Simulation summary

compound; symmetry; case; method; remark; surface energy [J/m²]; experiment
wurtzite ZnSe; -; (10-10) surface, 13.8 Å thin film; DFT (PBEsol); -; 0.37; ZnSe (F-43m): surface energy 0.6 J/m² ((110) face, fracture energy, fracture experiments)
NiCu5; C2/m; (100) surface, 4.1 Å film; DFT-LDA; doubtful: it includes the strain energy of another functional's geometry; 1.89; -
Hg2Zn2Se2TeS; R3m, #160; (11-20) surface, 4.3 Å thin film; PET-OMAD-S (machine-learned potential); -; 0.18; -
TiSb2; I4/mcm, #140; (101) surface, 6.5 Å thin film; PET-OMAD-S (machine-learned potential); -; 1.00; -
NbNiAl2; I-4m2, #119; (100) surface, 3.8 Å thin film; DFT (PBE); doubtful: it includes the strain energy of another functional's geometry; 1.72; -
MoSi2-type Zr2Pd; I4/mmm, #139; (100) surface, 5.0 Å thin film; DFT (PBEsol); doubtful: the cell's symmetry or starting geometry may have kept it from a lower structure; 2.11; -
rutile GeO2; P42/mnm; (100) surface, 11.1 Å film; PET-OMat-S (machine-learned potential); -; 0.84; -
Nb2AsP; Pc, #7; (010) surface, 9.6 Å thin film; PET-OMAD-S (machine-learned potential); -; 1.99; -
InAl3As4; Cm, #8; (010) surface, 6.1 Å thin film; PET-OMAD-S (machine-learned potential); -; 0.67; -
AlB2-type LuB2; -; (11-20) surface, 8.0 Å thin film; MACE-MPA-0 (machine-learned potential); -; 2.54; -
Ag2PAs2Br; Pmn21, #31; (100) surface, 7.4 Å thin film; PET-OMat-S (machine-learned potential); doubtful: the cells may differ in a second way, such as a distortion that only some of them made, so their differences needn't come from the stated change; -0.06; -
MnP-type ZrTe; Pnma, #62; (100) surface, 11.1 Å thin film; MACE-MPA-0 (machine-learned potential); -; 1.10; -
AgCoAl; I4mm, #107; (110) surface, 10.2 Å thin film; DFT (r2SCAN); -; 1.69; -
TlBi2; P6/mmm; (11-20) surface, 8.6 Å film; DFT (PBE); -; 0.24; -
C40 TaSi2; P6222, #180; (0001) surface, 13.2 Å thin film; DFT (PBE); -; 2.36; -
covellite CuS; P63/mmc; (0001) surface, 13.7 Å film; PET-OMat-S (machine-learned potential); -; 0.59; -
Ti2VMoN2; Imm2, #44; (100) surface, 4.0 Å thin film; DFT (r2SCAN); -; 1.89; -
HfZrN2; P4/mmm; (110) surface, 4.6 Å film; DFT (PBEsol); doubtful: it includes the strain energy of another functional's geometry; 1.76; -
Cu2TeSe; P-6m2, #187; (11-20) surface, 8.1 Å thin film; DFT (PBEsol); doubtful: it includes the strain energy of another functional's geometry; 0.69; -
CoCuSi4; R-3m, #166; (11-20) surface, 7.7 Å thin film; BLYP; doubtful: it includes the strain energy of another functional's geometry; 0.53; -
cubic CdTe; -; (110) surface, 11.7 Å thin film; PET-OMat-S (machine-learned potential); -; 0.19; -
NaInTe2; I4/mcm; (101) surface, 8.1 Å film; PBEsol+D3(BJ); doubtful: it includes the strain energy of another functional's geometry; 0.72; -
PtNiGa2; P4/mmm; (110) surface, 6.4 Å film; DFT (PBEsol); -; 0.98; -
AgPb; Pm-3m, #221; (110) surface, 12.9 Å thin film; DFT (r2SCAN); doubtful: it includes the strain energy of another functional's geometry; 0.49; -
SrAgSF; P4/nmm; (100) surface, 6.1 Å film; PET-OMat-S (machine-learned potential); -; 0.69; -
SiGeO4; P-421m; (100) surface, 8.7 Å film; DFT (PBE); -; 0.84; -
CSi3; P3m1, #156; (11-20) surface, 6.8 Å thin film; DFT (PBEsol); -; 0.90; -
rocksalt ZnO; -; (110) surface, 10.7 Å thin film; WC; doubtful: it includes the strain energy of another functional's geometry; 1.63; -
SnGe4SeTe4; R3m, #160; (11-20) surface, 8.4 Å thin film; PET-OMAD-S (machine-learned potential); -; 0.30; -
Ti2PBr; P-6m2; (11-20) surface, 6.7 Å film; SevenNet-l3i5 (machine-learned potential); -; 1.06; -
Pt2Sn3; P63/mmc, #194; (0001) surface, 6.5 Å thin film; PET-OMAD-S (machine-learned potential); -; 0.81; -
monoclinic As2Te3; -; (100) surface, 20.9 Å thin film; PET-MAD-S 1.6 (machine-learned potential); -; 0.09; -